| compound | space group | case | theory | remark | result |
|---|---|---|---|---|---|
| the aqueous cleavage of the Ti-N bond of Ti(OH)3-NHTi(OH)3 (a cluster model of the oxidised surface of a nitride of Ti) by Cl⁻ | - | 3 further explicit waters, etchant at 1 mol/L, a path on which the metal first binds the new group | LC-ωPBE-D3(BJ)/SMD//B3LYP-D4 | this method missed its lab check; the change with temperature is unreliable; the metal has fewer neighbors than in many solids, so may react far more easily than its film; the metal may hold too few waters; ωB97M-V's barriers on metals are below measured ones; forms with a further bridge, which can be much lower, were left out | log10 of the Eyring rate per bond in s⁻¹ (80 °C, 1 mol/L of etchant) 7.4 |
| h-BN | - | C at the N position complexed with C at the B position, at the measured lattice, charge +1, spin 1/2, about C2v symmetry, nucleus: B with 3 N at 1.43 to 1.51 Å, 2.85 Å from the atom with the most spin, mean of 2 alike | r2SCAN on HSE06 geometries | - | quadrupole coupling eQVzz/h of ¹¹B 3.60 MHz; net spin on the atom (in its Voronoi cell) 0.003 electrons |
| surface reaction Rh(CH2CHCH2)(CO)2* → Rh(CH2CHCH)(CO)2* + H* over MnP-structured RhSi(011), Si-terminated, axes b < a < c, with a preadsorbed I density of 7.6 per nm² | - | 1.58 nm² of surface per periodic cell | harmonic transition-state theory on rev-vdW-DF2 | this method missed its lab check on clean surfaces' barriers; an adsorbed state may be short-lived; the layer rearranges into a higher form than its reference, and a lower one may exist; only an estimate, as no saddle converged; may be too fast, as any rise to the separated fragments isn't counted | log10 of the forward rate constant in s⁻¹ (200 °C) -17.4; log10 of the forward rate constant in s⁻¹ (300 °C) -12.7; log10 of the forward rate constant in s⁻¹ (400 °C) -9.4 |
| W | #229 | Cd solute | PBEsol on r2SCAN geometries | the same calculation in r2SCAN missed its lab check on differences between solutes | equilibrium activation energy of diffusion by vacancies, from its most stable site 4.72 eV |
| Ru | #194 | under uniaxial tension along [2-1-13], all other stress components relaxed | DFT-r2SCAN | - | Young's modulus (at small strain) 530 GPa |
| amorphous-phase Zn2SiO4 | - | reaction Zn-O + CH3OH → Zn-OCH3 + H-O of one molecule with one Zn-O bond, at one 1.94 Å bond chosen for a low-lying TS, where the attacked Zn has 4 O neighbors and the leaving O has 1 Si and 2 Zn, at 91° and 164° to the bond | transition-state theory on r2SCAN+rVV10 | not checked against measurements; a learned potential made the glass; other bonds change too; the search is unsure in glasses with a metal; rough, as the saddle's unstable mode wasn't resolved; the attacked bond doesn't fully break; counted from a lower form of the glass; no tunnelling or back reaction | log10 of the rate per bond in s⁻¹ (in equilibrium with the gas at 1 bar, 400 °C) 7.5; log10 of the rate per bond in s⁻¹ (in equilibrium with the gas at 1 bar, 900 °C) 5.6 |
| rhombohedral perovskite LaAlO3 | - | H interstitial complexed with F at the O position, charge 0, C1 symmetry, local vibrational mode: the 2nd highest of 3 | RPBE at r2SCAN's lattice | - | harmonic wavenumber (80-site cell, one k-point) 1356 cm-1 |
| amorphous In-Ga-Zn-O (In:Ga:Zn = 3:2:1) | - | Zn atom (bonded to 5 O; 2.46 Å from the defect) at interstitial H (charge +1; as a hydroxyl; nearest metals Ga at 2.2 Å, Ga at 2.4 Å, Zn at 2.5 Å, In at 3.0 Å and In at 3.0 Å) | DFT-r2SCAN | not checked against measurements; a learned potential made the glass; without the cell's charged background, about 0.2 eV higher per unit of positive charge; with the core hole its sign may differ | initial-state Zn 1s binding-energy shift (relative to its element's mean in the defect-free film) -0.04 eV; initial-state Zn 1s binding-energy shift (relative to the same atom without the defect) 0.12 eV |
| Re | #194 | vacancy-trapped fluorine | RPBE on rescaled r2SCAN geometries | not checked against measurements | log10 of the vacancies per host atom needed to trap half of the F (100 °C) -49.1; log10 of the vacancies per host atom needed to trap half of the F (400 °C) -27.5; log10 of the vacancies per host atom needed to trap half of the F (800 °C) -17.4 |
| bare Ir(111) surface | - | surface Ir atom (bonded to 9 Ir, and to Cl and Mo of the adsorbate; 0.1 Å above the adsorbate-free surface's top heavy atom) beside the adsorbed product of the step MoCl5 → MoCl4* + Cl*, θ = 0.98 nm⁻² | r2SCAN+rVV10 | the product may have lower forms | shortest bond length Ir-Ir 2.67 Å; longest bond length Ir-Ir 2.84 Å; bond length Ir-Cl (to the adsorbate) 2.43 Å; bond length Ir-Mo (to the adsorbate) 2.92 Å |
| monoclinic HfO2 | #14 | Si at the Hf position complexed with Al at the Hf position, spin-1/2 center with charge 0 and roughly C1 symmetry | PBEsol on HSE06 geometries | a lower, rearranged state exists | net spin on all the Al atoms 0.00 electrons; net spin on all the Hf atoms -0.01 electrons; net spin on all the O atoms 1.01 electrons; net spin on all the Si atoms 0.00 electrons |
| intermediate in the aqueous cleavage of the Ge-H bond of GeH2(SiH3)-H (a cluster model of SiGe) by NH2O⁻ | - | 3 further explicit waters, etchant at 1 mol/L, associative path; at this point: adduct | B3LYP-D4/C-PCM | - | Ge-H distance (bond to the leaving group) 1.658 Å; Ge-O distance (new bond) 2.201 Å; angle between the new bond and the bond to the leaving group 175 degrees |
| Ta | #136 | H_{i} diffusion, slowest diffusion direction, almost isotropic, tunneling neglected | PBEsol + harmonic transition-state theory on rescaled r2SCAN geometries and vibrations | the same calculation in r2SCAN missed its lab check on activation energies | log10 of the diffusivity in m²/s (100 °C) -13.3; log10 of the diffusivity in m²/s (400 °C) -10.0; log10 of the diffusivity in m²/s (800 °C) -8.6; activation energy of diffusion (Arrhenius slope at 400 °C) 0.52 eV; log10 of the diffusion prefactor D0 in m²/s (400 °C) -6.1 |
| a-In-Ga-O (cation ratio In:Ga = 1:5) | - | O atom (neighbours Ga at 1.82 Å (which has 4 O), Ga at 1.92 Å (5 O), Ga at 2.02 Å (5 O)), quenched sample no. 8, free of defects | DFT-r2SCAN | not checked against measurements; a learned potential made the glass | initial-state O 1s binding-energy shift (relative to its element's mean in the defect-free film) -0.40 eV |
| ligand exchange [TiO(C2H3O2)(OH)3(H2O)]²⁻ + C2H4O2 → [TiO(C2H3O2)2(OH)2]²⁻ + 2 H2O in water | - | ligand, in any protonation state: acetate | PBE0-D3(BJ)/SMD//B3LYP-D4 with 12 explicit outer waters | not checked against measurements, and ωB97M-V/SMD's mean absolute error on binding constants is 2.5 log units | log10 of the equilibrium constant at 25 °C 3.7 |
| bare Co(0001) surface | - | surface Co atom (bonded to 9 Co, and to C of the adsorbate; 0.1 Å above the adsorbate-free surface's top heavy atom; one of 3 alike) beside reacted ZnMe2 (split into CH3Zn (on Co) and CH3 (on Co)), θ = 1.19 nm⁻² | RPBE ΔSCF on r2SCAN+rVV10 geometries | its lab check passed, but had no case like this; other products may be lower; about the mean of a spin-split line | core-level Co 2p3/2 binding-energy shift (relative to the substrate's own line) -0.12 eV |
| interstitial O in amorphous Ga2O3 | - | at a site where it rests at charge 0 as a peroxide ion, with O bonded to Ga at 1.93 Å, Ga at 1.95 Å, and O bonded to Ga at 1.93 Å | HISS | a learned potential made the glass; not checked against measurements, and a related check on crystals missed; one site in one model; includes a lasting rearrangement of the glass | transition level below conduction band (0/-2) 2.06 eV; transition level above valence band (0/-2) 2.67 eV |
| Si | - | O interstitial complexed with Pt at a substitutional site, lowest formation energy configuration for each q | DFT-HSE06 | - | relaxation volume (charge 0) 9.6 Å³; slope of the formation energy with tensile biaxial strain in the (001) plane (charge 0, minimum over orientations) -143 meV/%; slope of the formation energy with tensile biaxial strain in the (001) plane (charge 0, maximum over orientations) 63 meV/%; slope of the formation energy with tensile strain under uniaxial stress along [110] (charge 0, minimum over orientations) -146 meV/%; slope of the formation energy with tensile strain under uniaxial stress along [110] (charge 0, maximum over orientations) 85 meV/% |
| C54-type TiSi2(001), clean and reconstructed, after N adsorption at 0.6 nm⁻² | - | removal of one surface atom as Ti(g), simulation cell with a 1.57 nm² cross-section parallel to the surface | rev-vdW-DF2//r2SCAN+rVV10 | not checked against measurements; a rebuilt layer, which a real surface needn't reach; an upper bound | removal energy (at the easiest site found, with any ligands taken from the surface) 7.09 eV |
| the aqueous cleavage of the Si-Si bond of SiHF2-SiH3 (a cluster model of silicon) by water (helped by H3PO4) | - | 3 further explicit waters, etchant at 1 mol/L, associative path | ωB97M-V/SMD//B3LYP-D4 | this method missed its lab check | Gibbs energy barrier at 25 °C (largest rise from the reactants or any minimum reached first) 101.0 kJ/mol; log10 of the Eyring rate per bond in s⁻¹ (25 °C, 1 mol/L of etchant) -4.9; log10 of the second-order Eyring rate constant per bond in L mol⁻¹ s⁻¹ (25 °C, dilute limit) -4.9 |
| amorphous In-Zn oxide (In:Zn = 1:1) | - | Zn atom (bonded to 4 O at 1.93 to 2.08 Å), defect-free, quenched sample 7 | DFT-r2SCAN | such values missed their lab check; a learned potential made the glass | quadrupole coupling C_Q of ⁶⁷Zn 21.6 MHz; field-gradient asymmetry η 0.42 |
| Co(N,N'-dimethylacetamidinato)* → Co* + N,N'-dimethylacetamidinate* on the CoSi2 (110) surface with an Co/Si termination | - | Me-amd: N,N'-dimethylacetamidinate | rev-vdW-DF2 | - | Co-N distance in the transition state (breaking bond) 2.36 Å; magnitude of the transition state's imaginary frequency (rigid slab) 80 cm-1; net Bader charge on the adsorbate in the transition state -0.88 e; zero-point correction to the forward barrier -0.03 eV |
| splitting of surface-bound CH3CHCH2N(CH3)CH3 into surface-bound CH3N(CH3)CH2CHCH2 and one hydrogen adatom on the nickel/silicon-terminated (010) face of NiSi (b the shortest axis, c the longest) | - | - | rev-vdW-DF2 | this method missed its lab check | activation barrier from the adsorbed reactant 1.51 eV |
| monolayer of Ga2SeTe2 adopting the α-In2Se3 structure, layer sequence Te–Ga–Te–Ga–Se from top to bottom | - | reversed state with the fourfold cation uppermost, in-plane lattice held at the polar value, polar state having the fourfold cation beneath | PBEsol with spin-orbit coupling | not checked against measurements | valence band maximum relative to the vacuum above (at Γ) -3.859 eV; conduction band minimum relative to the vacuum above (at 0.89 of the way from Γ to M) -3.913 eV |